Calculated properties

## low-density amorphous structure of InGaZnO4 at 5.53 grams per cubic centimetre, O atom (bonded to 2 In and 1 Ga; 3.90 Å from the defect) at interstitial H (charge -1; as H on metal; nearest metals Zn at 1.7 Å, In at 1.9 Å, Zn at 3.0 Å, Ga at 3.3 Å and Ga at 3.5 Å)
LAK on r²SCAN geometries results
remark: such values missed their lab check; a learned potential made the glass; usually not the lowest form at this charge
electric quadrupole coupling constant C_Q of the O-17 nucleus: 4.63 MHz